Calculated properties

- tetragonal CsFeSb in P4/nmm, pressurized to 8 GPa: PBEsol mean atomic volume 23.7 A^3/atom